DFT results

- monoclinic zirconia (P2_1/c), Ru-on-Zr substitution, charge -1, spin 1/2, about C1 symmetry, nucleus: Ru with 6 O at 1.99 to 2.23 Å, part of the defect and with the most spin: DD-PBE0 on HSE06 geometries (remark: not checked against measurements; the sign means little, as η is near 1) quadrupole coupling eQVzz/h of ¹⁰¹Ru 138 MHz
- rutile germanium dioxide, Ru-on-Ge substitution, charge 0, spin 1, about D2h symmetry, nucleus: Ru with 6 O at 1.95 Å, part of the defect and with the most spin: PBEsol on HSE06 geometries (remark: not checked against measurements) quadrupole coupling eQVzz/h of ¹⁰¹Ru 192 MHz